Within RPBE//r2SCAN+rVV10, the reaction O-H* + SiMe3(OMe) → O-SiMe3* + MeOH (first ligand exchange) on low-cristobalite SiO₂(101) with 4.9 single silanol groups per square nanometre (1.63 nm² surface cell) (remark: r2SCAN+rVV10 missed its lab check on barriers) is found to have a transition-state energy relative to the adsorbed state of 1.57 eV, an apparent activation energy (TS relative to the separated reactants) of 1.54 eV and a reverse reaction barrier relative to the adsorbed product state of 1.81 eV. The reaction AlBr* + F* + HBr(g) → AlBr2* + HF(g) at a top Al atom (originally bonded to 2 O and 2 F) on a-Al₂O₃ surface, F surface density 7.2 nm⁻² (1.11 nm² surface cell) was studied in ωB97M-V//r2SCAN+rVV10 (remark: not checked against measurements; a state may be metastable; one patch of a glass that a learned potential made; the surface is metastable, as it has a lower form), where its ΔE_rxn for the ligand-uptake step equals 0.35 eV. An O atom (neighbours Ga at 1.86 Å (which has 4 O), Ga at 1.87 Å (5 O), Ga at 1.90 Å (4 O); 2.49 Å from the defect) at an O vacancy holding one H (charge +1; as H on metal; the missing O was bonded to 3 Ga; nearest metals Ga at 1.8 Å, Ga at 2.2 Å, Ga at 2.3 Å, Ga at 2.8 Å and Ga at 3.4 Å) in amorphous In-Ga oxide (In:Ga = 1:5) was studied in r²SCAN (remark: not checked against measurements; a learned potential made the glass; without the cell's charged background, about 0.2 eV higher per unit of positive charge; with the core hole its sign may differ), where its initial-state O 1s core-level binding energy shift relative to the O average in the defect-free film equals 0.32 eV and its O 1s BE shift (initial state only, same atom, defective minus pristine) equals 0.45 eV. Within r2SCAN+rVV10, wurtzite ZnO alloyed with Be at 8.33% of the cation sites ((0001) layer biaxially strained by +1%, one Zn₄₄Be₄O₄₈ quasirandom cell, no configurational averaging) (remark: this method missed its lab check) is found to have an ε_∞ perpendicular to c of 4.20 and an ε_∞,∥ of 4.23. A Zn atom (bonded to 4 O at 1.90 to 2.14 Å) in a-InGaZnO (In:Ga:Zn = 1:3:6) (defect-free, melt-quenched sample 4) was studied in r²SCAN (remark: such values missed their lab check; a learned potential made the glass), where its C_Q(⁶⁷Zn) equals 26.9 MHz and its EFG asymmetry parameter η equals 0.82. Within r²SCAN, an added zinc atom in amorphous SiO₂ of low density (net charge 0, mean of the cells) (remark: the glass is a bond-switching model) is found to have a Bader charge of Zn in the initial-state minimum before the hop of 0.07 e, an initial-state total magnetic moment for migration of 0 Bohr magnetons, a distance between Zn and the closest neighboring atom in the initial configuration for migration of 3.62 Å and a host strain energy at the start of the migration path of 0.00 eV. the Si adatom on MnP-structured NiSi(010) with mixed Ni–Si termination (unreconstructed surface) was studied in GGA-PBEsol (remark: the same calculation in r2SCAN missed its lab check on pure metals' adatoms; its lowest form is Si on Ni's site plus Ni adatom; this ideal face wouldn't be stable in equilibrium), where its diffusion barrier E_m along [100] equals 0.73 eV, its E_m along [100] (from the lowest metastable state on the path) equals 0.46 eV, its migration energy barrier transverse to [100] equals 0.99 eV and its transition-state energy relative to the unreconstructed defect for migration perpendicular to [100] equals 0.73 eV. the gas-phase dissociative electron attachment e⁻ + TeO2Br → TeOBr⁻ + O was studied in ωB97M-V//ωB97X-D3(BJ) (remark: not checked against measurements; a ground state's spin is unsure), where its minimum energy thermochemically required for the reaction at 0 K equals 0.00 eV. the gas-phase dissociative ionization e⁻ + Ta(NtBu)(NEtMe)2 → Ta(NtBu)(NEtMe)⁺ (rearranged) + NEtMe + 2 e⁻ was studied in ωB97M-V//ωB97X-D3(BJ) (remark: not checked against measurements), where its minimum energy thermochemically required for the reaction at 0 K equals 9.79 eV. Within HSE, a Mo interstitial defect in CdI2-type HfS₂ (remark: a lower state may be missing; a less sure level; this method missed its lab check on levels) is found to have a 300 K emission peak width (FWHM) for capture of a CBM electron by the +3 charge state of 0.35 eV. Within LDA, rutile-phase TiO₂ containing 1 Ba in place of Ti and 1 vacant O site per 8 formula units (most stable of the configurations tested, unstressed, monoclinic Cm, axes as in ideal rutile with a ≤ b) (remark: the same calculation in PBEsol on the r2SCAN+rVV10 structure missed its lab check; the rutile cell is partly reconstructed) is found to have an optical relative permittivity parallel to a of 5.29, a clamped-ion permittivity along the b axis of 5.29 and an ε_∞ along c of 5.81. The A step (close-packed, with a square microfacet) on the (111) surface of CoSi2 (fluorite structure, unreconstructed, terrace ending in a whole Si-Co-Si layer, one layer high, from the vicinal (112) surface with terraces 8.7 Å wide, second lowest-energy edge termination in PBEsol at midway chemical potentials, whose least coordinated atom is Si with 5 neighbours, stoichiometric, for the Si atom with 6 neighbours within 2.76 Å) was studied in GGA-PBEsol, where its outward relaxation perpendicular to the vicinal surface relative to the bulk-terminated position equals -0.18 Å and its mean bond strain with respect to the bulk crystal equals -2.8 %. An N atom (in C5H9N2, which has no bond to the surface; bonded to 3 C; one of 2 alike) of reacted 1,3-dimethylimidazol-2-ylidene (turned into C5H9N2 (with H from the slab, with no bond to the surface)) on Si₀.₅Ge₀.₅(100)-(2×1) slab whose dimer atoms each carry one H (surface coverage 0.82 nm⁻²) was studied in HSE06 ΔSCF on r2SCAN+rVV10 geometries (remark: one random arrangement of the alloy; other products may be lower; a charge-transfer final state, so the main line may lie higher), where its BE(N 1s) relative to E_vac of the surface prior to adsorption (single-line experimental calibration) equals 404.84 eV. An ordered monolayer of the phosphonic acid C18H39O3P (R-PO(OH)2 → RPO3* + H2, R = octadecyl) on clean Cu(100) single-crystal surface (2-molecule cell, 5.26 molecules/nm²) was studied in r2SCAN+rVV10 on rev-vdW-DF2 geometries (remark: this kind of calculation missed its lab check; such changes were mostly too negative), where its work function change upon coating equals 0.44 eV. Within LAK + Boltzmann transport with a constant mean free path, hexagonal Re₂Y (No. 194) (crystal structure from r2SCAN) (remark: not checked against measurements) is found to have a transverse orbital magnetoresistance Δρ/ρ at Bλ = 100 T nm (averaged over three axes) of 2.0 %, a transverse orbital magnetoresistance Δρ/ρ at Bλ = 1000 T nm (averaged over three axes) of 47 %, a relative resistivity change from orbital motion in a longitudinal magnetic field, averaged over three axes at Bℓ = 100 T nm of 0.86 % and a relative resistivity change from orbital motion in a longitudinal magnetic field, averaged over three axes at Bℓ = 1000 T nm of 11 %. Within RPBE//rev-vdW-DF2, SiH2Cl adsorbed on Si-terminated NbSi2(10-12) (remark: the same calculation in rev-vdW-DF2 missed its lab check) is found to have a formation energy referenced to gas-phase SiH₄, HCl and H₂ of -1.02 eV. Within scalar-relativistic r2SCAN, an isolated neutral Na–Os atom pair (μ < 0 if Os is δ−, lowest-energy electronic solution found) is found to have a μ at 0.6 Å separation of 1.31 D, a μ at 0.7 Å separation of 1.99 D, a μ at 0.8 Å separation of -1.32 D, a μ at 0.9 Å separation of 0.81 D, a μ at 1 Å separation of -4.36 D and a μ at 1.1 Å separation of -3.77 D. AlH2(Me-amd) adsorbed on Al-terminated θ-CuAl2(001) (Me-amd: N,N'-dimethylacetamidinate) was studied in detailed balance with unit sticking on rev-vdW-DF2 (remark: this method missed its lab check on binding energies), where its base-10 logarithm of the desorption rate constant in s⁻¹ at 200 °C equals -1.4, its base-10 logarithm of the desorption rate constant in s⁻¹ at 300 °C equals 2.6 and its base-10 logarithm of the desorption rate constant in s⁻¹ at 400 °C equals 5.3. an unsupported (101) nanosheet comprising 6 cationic layers of t-HfO₂ (P42/nmc) (indexed on a 3.6 × 3.6 × 5.2 Å cell, bare, doped with 1 Ti for Hf per 45 Å² cell, dopants in the middle layers) was studied in one-shot HSE06 on r2SCAN+rVV10 orbitals and geometries (remark: not checked against measurements), where its dopant solution energy (rutile TiO₂ consumed, monoclinic HfO₂ formed) equals 0.242 eV per Ti. Within PBEsol on r2SCAN+rVV10 geometries, rutile-type TiO₂ with 2 Ga and 2 Ta substituted on the Ti sublattice per 8-formula-unit cell (most stable of the configurations tested, unstressed, monoclinic Cm, axes as in ideal rutile with a ≤ b) (remark: not checked against measurements) is found to have an average Born effective charge of Ga along the a axis of 4.02 e, an average Born effective charge of Ga along the b axis of 4.02 e, a Born effective charge along c averaged over all Ga ions of 4.06 e, an average Born effective charge of O along the a axis of -2.80 e, an average Born effective charge of O along the b axis of -2.80 e and a Born effective charge along c averaged over all O ions of -3.18 e. Within ωB97M-V//ωB97X-D3(BJ), the gas-phase dissociation TeBr(NH2)⁺ → Te(NH2) + Br⁺ (remark: not checked against measurements) is found to have a ΔE_diss(0 K) of 5.63 eV. Within transition-state theory on HSE06-D3(BJ)//r2SCAN+rVV10, the reaction O-H* + HfCp(NMe2)3 → O-Hf(C5H5)(NMe2)2* + HNMe2 (HfCp(NMe2)3 = (cyclopentadienyl)tris(dimethylamido)hafnium) on amorphous Ta₂O₅ with 4.7 OH/nm² (1.27 nm² supercell, gas pressure 10 Pa) (remark: r2SCAN+rVV10 missed its lab check on sticking probabilities; an upper limit; no saddle was found; one patch of a glass that a learned potential made; the slab has a lower form) is found to have a log10 of the site-normalised net rate (s⁻¹) at 150 °C, parallel reactions not considered of 4.1, a log10 of the site-normalised net rate (s⁻¹) at 250 °C, parallel reactions not considered of 4.1, a log10 of the site-normalised net rate (s⁻¹) at 350 °C, parallel reactions not considered of 4.0 and a log10 of the site-normalised net rate (s⁻¹) at 450 °C, parallel reactions not considered of 4.0. Within PBEsol ΔSCF on r2SCAN+rVV10 geometries, a C atom (bonded to 3 H and N, and to Zr of the surface) of intact adsorbed HfCp(NMe2)3 on clean (1̄11) face of ZrO₂ in the monoclinic phase (surface coverage 0.75 nm⁻²) (remark: its lab check passed, but had no case like this) is found to have a BE(C 1s) relative to E_vac of the surface prior to adsorption (single-line experimental calibration) of 290.66 eV. Within r2SCAN with semicore states, an O atom (bonded to 2 Ga and 2 Zn at 1.85 to 2.13 Å) in low-density amorphous InGaZnO₄ (5.24 g/cm³) (defect-free, melt-quenched sample 4) (remark: such values missed their lab check; a learned potential made the glass) is found to have a ¹⁷O quadrupolar coupling constant C_Q of 3.21 MHz. Within rev-vdW-DF2, adsorbed C₆H₆ on Al-terminated Al₃Ti(110) is found to have a ΔE_ZPE,ads of 0.02 eV, a q_ads (Bader) of -0.04 e, a ΔWF on adsorption, 1.4 nm² per adsorbate of -0.30 eV and a wavenumber of the stiffest harmonic adsorbate mode of 3098 1/cm. The initial uptake of bis(ethylcyclopentadienyl)ruthenium after the inhibitor hexafluoroacetylacetone (enol) (100 Pa; a layer with a one-molecule gap in each cell wherever it stays) on bare Ru(0001) vs. amorphous Si₃N₄ (4.3 nm⁻² NH₂, 4.3 nm⁻² NH) (precursor pressure of 10 Pa) was studied in transition-state theory on rev-vdW-DF2//r2SCAN+rVV10 (no better than guessing on published processes) (remark: this method missed its lab check on sticking probabilities; first steps on ideal surfaces, not a film's selectivity; one patch of a glass that a learned potential made; the slab has a lower form; this approach missed its lab check on selectivity; uptake on Ru(0001) may be too high), where its lg of the substrate-to-substrate uptake rate ratio, Ru(0001) divided by Si₃N₄, T = 150 °C equals 22.5, its lg of the substrate-to-substrate uptake rate ratio, Ru(0001) divided by Si₃N₄, T = 250 °C equals 19.2 and its lg of the substrate-to-substrate uptake rate ratio, Ru(0001) divided by Si₃N₄, T = 350 °C equals 16.9. Within optB88-vdW//r2SCAN+rVV10, the reaction Hf(NO3)4 → HfN4O12* (with its ring open) at a full inhibitor layer of acetylacetone (enol) (bound by Hacac → C5H7O2* + ½ H2; 2.7 per nm²), less one molecule per cell, on bare W(110) (1.48 nm² cell) (remark: not checked against measurements; its electronic state is in doubt; other bonds change too) is found to have a ΔE_rxn (separated reactants → adsorbed products) of -17.00 eV. Mo on Hf's site in amorphous Hf41Si11N48 (mean over sites) was studied in PBEsol on r2SCAN geometries (remark: not checked against measurements; a learned potential made the glass; some hops differ from the host atom's; sites were chosen for an easy hop of the host's atom), where its dopant–vacancy pair binding energy, adjacent Hf vacancy, positive if attractive equals -0.27 eV. Al on Hf's site in monoclinic HfO2 (P21/c) (charge 0, spin 1/2, about C1 symmetry, nucleus: O with 1 Al at 1.93 Å and 2 Hf at 2.02 to 2.04 Å, 2.66 Å from the atom with the most spin) was studied in PBEsol on HSE06 geometries (remark: a lower, rearranged state exists), where its ¹⁷O A_iso equals -1.83 MHz, its anisotropic part b of the ¹⁷O hyperfine interaction (A∥ = a_iso + 2b) equals -8.16 MHz, its ¹⁷O quadrupolar coupling constant C_Q equals -0.32 MHz and its Voronoi spin population of the atom equals 0.050 electrons. Within TASK, near-interface H interstitial in nitrided SiO₂/4H-SiC on the polar faces (1.5 Å into the amorphous SiO2 from interface 1, the Si face, (0001), of 4H-SiC against nitrided SiO2, bonded to 1 C at charge +2, bonded to 1 C at charge -1) (remark: one site in one model; shallow levels aren't counted; includes a wider rearrangement of the stack) is found to have a most stable defect charge state at the valence-band edge of 4H-SiC of 1 e and a stable charge q for a Fermi energy at the 4H-SiC conduction-band edge of -1 e. the gas-phase protolysis Ru(EtCp)(dmpd) + HCl → Ru(EtCp)Cl + Hdmpd (Hdmpd: 2,4-dimethyl-1,3-pentadiene, dmpd: 2,4-dimethylpentadienyl) was studied in ωB97X-D3(BJ), where its length of the new ruthenium–chlorine bond in the first reaction product equals 2.26 Å, its Mayer bond index for the Ru-Cl bond formed in the first product equals 0.87, its Hirshfeld stockholder charge on the first product's ruthenium atom equals 0.32 e, its H-C bond length in the second product (bond formed by the reaction) equals 1.10 Å and its BO_Mayer(H–C) of the new bond in product 2 equals 0.96. An ordered monolayer of the carboxylic acid C7H6O2 (R-COOH → RCOO* + H*, R = phenyl, H* on a surface anion) on bare (101) surface of anatase TiO₂ was studied in BEEF-vdW on rev-vdW-DF2 geometries (remark: not checked against measurements; a small difference, which magnifies errors), where its differential reaction energy per molecule from 2.58 to 3.45 molecules/nm² (negative = favorable) equals -1.2 eV.